Calculated properties

## monoclinic InTl2K3O6 [C2/m, no. 12]
HSE results
computed band-gap energy: 2.4 eV

## tetragonal beryllium acetylide [P4_2/mnm, no. 136]
LDA results
computed band-gap energy: 1.3 eV

## tetragonal GaRhSr [P4/nmm, no. 129], under biaxial strain of -1.5% in the (001) plane
r²SCAN results
computed band-gap energy: 0.0 eV

## In2Al4P3As3 [P3m1], +2% biaxial strain in the (0001) plane, other dimensions held
r2SCAN+D4 results
computed band-gap energy: 1.2 eV

## tetragonal Mg2SeS [P-4m2, no. 115], superlattice, 3/3 stacking
HSE results
computed band-gap energy: 3.9 eV

## monoclinic FeV2NbTi2 [C2/m, no. 12], under biaxial strain of -4.5% in the (100) plane
HSE12s results
computed band-gap energy: 0.0 eV

## orthorhombic B3As2Sb [Imm2, no. 44], -1.5% [010] uniaxial strain
TM results
computed band-gap energy: 0.7 eV

## tetragonal Hg4MgSTe4 [I-4m2, no. 119], under biaxial strain of +0.75% in the (001) plane
HSE results
computed band-gap energy: 0.5 eV